{"formula": "Li16Zn8Al16Se37S2", "sg": "P1", "xc": "r2SCAN+rVV10", "formation energy from the elements [eV per atom]": -1.13}
{"formula": "NaSbSe₂", "sg": "R3̄m, no. 166", "xc": "r2SCAN+rVV10", "formation energy from the elements [eV per atom]": -0.73}
{"formula": "Zn₂Ag₄Br₇Cl", "sg": "P4̄3m, no. 215", "xc": "DFT-r2SCAN", "formation energy from the elements [eV per atom]": -0.72}
{"formula": "WCrO₆", "sg": "P2₁/c, no. 14", "xc": "r2SCAN+rVV10", "formation energy from the elements [eV per atom]": -1.96}
{"formula": "CuLiNaPO₄", "sg": "P3₂, no. 145", "xc": "DFT-HSE06", "formation energy from the elements [eV per atom]": -1.99}
{"formula": "Y₃Rb₂BO₄N₂", "sg": "R3̄m, no. 166", "xc": "r2SCAN0", "formation energy from the elements [eV per atom]": -2.51}
{"formula": "Pt₇Co₂", "sg": "P3̄1m, no. 162", "xc": "DFT-r2SCAN", "formation energy from the elements [eV per atom]": -0.11}
{"formula": "CsRbHg", "sg": "R3m", "xc": "vdW-DF-cx", "formation energy from the elements [eV per atom]": -0.09}
{"formula": "ReHfCsN₄", "sg": "R3̄m, no. 166", "xc": "r2SCAN+rVV10", "formation energy from the elements [eV per atom]": -0.80}
{"formula": "TiFeOsSi", "sg": "F-43m", "xc": "DFT-r2SCAN", "formation energy from the elements [eV per atom]": -0.59}
{"formula": "BiCs₄SbO₅", "sg": "P1̄, no. 2", "xc": "r2SCAN+rVV10", "formation energy from the elements [eV per atom]": -1.58}
{"formula": "Sn₄MnCd₃Ag₈Te₁₂SeS₃", "sg": "Pm, no. 6", "xc": "r2SCAN+rVV10", "formation energy from the elements [eV per atom]": -0.26}